DFT results

When VW2 (I4/mmm) is calculated with DFT (PBEsol), the basal-plane ρλ is 8.461 10⁻¹⁶ Ω m² and the ρ0λ along c is 8.873 10⁻¹⁶ Ω m².

When LaRu2Zn3 (P6/mmm, hexagonal) is calculated with DFT (PBEsol), the basal-plane ρλ is 25.50 10⁻¹⁶ Ω m², the ρ0λ along c is 7.290 10⁻¹⁶ Ω m² and the polycrystalline Poisson's ratio ν (Hill average) is 0.380.

We ran DFT (r2SCAN) on Hf2MoPt (P4/mmm) and found that its basal-plane ρλ is 9.939 10⁻¹⁶ Ω m² and its ρ0λ along c is 17.45 10⁻¹⁶ Ω m².

We ran DFT (PBEsol) on SrMgGaGe2 (I-4m2, tetragonal) and found that its basal-plane ρλ is 33.02 10⁻¹⁶ Ω m², its ρ0λ along c is 9.486 10⁻¹⁶ Ω m², its polycrystalline Poisson's ratio ν (Hill average) is 0.317, its speed of sound (longitudinal, polycrystalline) is 4.050 km s⁻¹, its transverse acoustic velocity vT in polycrystalline form is 2.096 km s⁻¹ and its Debye temperature from elastic constants is 249.5 K.

We ran DFT (PBEsol) on ZrZn2Ga (P4/mmm, tetragonal) and found that its basal-plane ρλ is 14.11 10⁻¹⁶ Ω m² and its ρ0λ along c is 18.65 10⁻¹⁶ Ω m².

We ran DFT (PBEsol) on AgNiIn3 (P3m1, trigonal) and found that its basal-plane ρλ is 14.82 10⁻¹⁶ Ω m², its ρ0λ along c is 20.74 10⁻¹⁶ Ω m², its polycrystalline Poisson's ratio ν (Hill average) is 0.322, its speed of sound (longitudinal, polycrystalline) is 3.906 km s⁻¹, its transverse acoustic velocity vT in polycrystalline form is 2.001 km s⁻¹ and its Debye temperature from elastic constants is 248.1 K.

When Pd2Cu (I4/mmm, tetragonal) is calculated with DFT (PBEsol), the basal-plane ρλ is 6.505 10⁻¹⁶ Ω m² and the ρ0λ along c is 9.484 10⁻¹⁶ Ω m².

When LaYSeS (R3m, rhombohedral) is calculated with DFT (r2SCAN), the basal-plane ρλ is 18.73 10⁻¹⁶ Ω m² and the ρ0λ along c is 44.58 10⁻¹⁶ Ω m².

When Ca3Ag2 (P-3m1, trigonal) is calculated with DFT (PBEsol), the basal-plane ρλ is 16.35 10⁻¹⁶ Ω m², the ρ0λ along c is 14.96 10⁻¹⁶ Ω m², the polycrystalline Poisson's ratio ν (Hill average) is 0.340, the speed of sound (longitudinal, polycrystalline) is 3.488 km s⁻¹, the transverse acoustic velocity vT in polycrystalline form is 1.716 km s⁻¹ and the Debye temperature from elastic constants is 187.4 K.

When IrRh (P4/mmm, tetragonal) is calculated with DFT (r2SCAN), the basal-plane ρλ is 3.653 10⁻¹⁶ Ω m² and the ρ0λ along c is 3.814 10⁻¹⁶ Ω m².

When BaPtSb (P-6m2, hexagonal) is calculated with DFT (r2SCAN), the basal-plane ρλ is 13.44 10⁻¹⁶ Ω m² and the ρ0λ along c is 66.30 10⁻¹⁶ Ω m².

When CaLuTeSe (R3m, rhombohedral) is calculated with DFT (r2SCAN), the basal-plane ρλ is 17.48 10⁻¹⁶ Ω m² and the ρ0λ along c is 30.89 10⁻¹⁶ Ω m².

We ran DFT (PBEsol) on Zr2CO (R-3m, rhombohedral) (at 4 GPa) and found that its basal-plane ρλ is 8.727 10⁻¹⁶ Ω m² and its ρ0λ along c is 22.25 10⁻¹⁶ Ω m².

We ran DFT (r2SCAN) on NiCu (P-6m2) and found that its basal-plane ρλ is 5.692 10⁻¹⁶ Ω m² and its ρ0λ along c is 10.28 10⁻¹⁶ Ω m².

When VNi3 (I4/mmm) (on the lattice of TaNi3) is calculated with DFT (r2SCAN), the basal-plane ρλ is 13.32 10⁻¹⁶ Ω m² and the ρ0λ along c is 12.73 10⁻¹⁶ Ω m².

We ran DFT (PBEsol) on CaLa2Zn3 (P4/mmm) and found that its basal-plane ρλ is 17.02 10⁻¹⁶ Ω m², its ρ0λ along c is 18.93 10⁻¹⁶ Ω m², its polycrystalline Poisson's ratio ν (Hill average) is 0.265, its speed of sound (longitudinal, polycrystalline) is 3.703 km s⁻¹, its transverse acoustic velocity vT in polycrystalline form is 2.095 km s⁻¹ and its Debye temperature from elastic constants is 238.1 K.

When D022 WNi3 is calculated with DFT (r2SCAN), the basal-plane ρλ is 7.580 10⁻¹⁶ Ω m² and the ρ0λ along c is 25.49 10⁻¹⁶ Ω m².

We ran DFT (r2SCAN) on TiVNi (I4mm, tetragonal) (using the TiNbNi cell parameters) and found that its basal-plane ρλ is 13.51 10⁻¹⁶ Ω m² and its ρ0λ along c is 18.68 10⁻¹⁶ Ω m².

When La2SbTe (R-3m) is calculated with SG4, the basal-plane ρλ is 21.35 10⁻¹⁶ Ω m² and the ρ0λ along c is 20.06 10⁻¹⁶ Ω m².

We ran DFT (r2SCAN) on V2PdCu (P4/mmm, tetragonal) and found that its basal-plane ρλ is 6.623 10⁻¹⁶ Ω m² and its ρ0λ along c is 14.48 10⁻¹⁶ Ω m².

When Ta2Pt (I4/mcm, tetragonal) is calculated with DFT (PBEsol), the basal-plane ρλ is 16.53 10⁻¹⁶ Ω m², the ρ0λ along c is 12.48 10⁻¹⁶ Ω m², the polycrystalline Poisson's ratio ν (Hill average) is 0.308, the speed of sound (longitudinal, polycrystalline) is 4.750 km s⁻¹, the transverse acoustic velocity vT in polycrystalline form is 2.502 km s⁻¹ and the Debye temperature from elastic constants is 322.0 K.

When BaCuNiGa (R3m, rhombohedral) is calculated with DFT (PBEsol), the basal-plane ρλ is 9.924 10⁻¹⁶ Ω m² and the ρ0λ along c is 24.61 10⁻¹⁶ Ω m².

When BaIrZnIn (R3m, rhombohedral) is calculated with DFT (r2SCAN), the basal-plane ρλ is 16.18 10⁻¹⁶ Ω m² and the ρ0λ along c is 29.70 10⁻¹⁶ Ω m².

We ran DFT (r2SCAN) on Y2SbTe (R3m) and found that its basal-plane ρλ is 18.02 10⁻¹⁶ Ω m² and its ρ0λ along c is 55.77 10⁻¹⁶ Ω m².

When Sc3Zn (I4/mmm, tetragonal) is calculated with DFT (PBEsol), the basal-plane ρλ is 11.81 10⁻¹⁶ Ω m² and the ρ0λ along c is 9.413 10⁻¹⁶ Ω m².

When TiVC2 (R-3m, rhombohedral) is calculated with DFT (r2SCAN), the basal-plane ρλ is 10.66 10⁻¹⁶ Ω m² and the ρ0λ along c is 9.612 10⁻¹⁶ Ω m².

When Hf2AuC (R3m, rhombohedral) (using the Nb2AuC cell parameters) is calculated with DFT (r2SCAN), the basal-plane ρλ is 7.358 10⁻¹⁶ Ω m² and the ρ0λ along c is 20.12 10⁻¹⁶ Ω m².

When Ti2InN (R3m, rhombohedral) is calculated with DFT (PBEsol), the basal-plane ρλ is 15.14 10⁻¹⁶ Ω m², the ρ0λ along c is 20.66 10⁻¹⁶ Ω m² and the energy difference ΔE with respect to the P63/mmc phase is 24.24 meV/atom.

We ran DFT (PBEsol) on CaScTaAu2 (I-4m2, tetragonal) and found that its basal-plane ρλ is 45.70 10⁻¹⁶ Ω m², its ρ0λ along c is 35.69 10⁻¹⁶ Ω m², its polycrystalline Poisson's ratio ν (Hill average) is 0.415, its speed of sound (longitudinal, polycrystalline) is 3.394 km s⁻¹, its transverse acoustic velocity vT in polycrystalline form is 1.295 km s⁻¹ and its Debye temperature from elastic constants is 155.2 K.

We ran r2SCAN+D3(BJ) on Rh2PdSn (I4/mmm, tetragonal) and found that its basal-plane ρλ is 8.456 10⁻¹⁶ Ω m² and its ρ0λ along c is 7.477 10⁻¹⁶ Ω m².

We ran DFT (PBEsol) on AuInGa2 (P4/mmm, tetragonal) and found that its basal-plane ρλ is 7.819 10⁻¹⁶ Ω m², its ρ0λ along c is 8.131 10⁻¹⁶ Ω m², its polycrystalline Poisson's ratio ν (Hill average) is 0.440, its speed of sound (longitudinal, polycrystalline) is 2.776 km s⁻¹, its transverse acoustic velocity vT in polycrystalline form is 0.911 km s⁻¹ and its Debye temperature from elastic constants is 115.0 K.

We ran DFT (r2SCAN) on TiZrC (P3m1, trigonal) and found that its basal-plane ρλ is 13.76 10⁻¹⁶ Ω m² and its ρ0λ along c is 33.14 10⁻¹⁶ Ω m².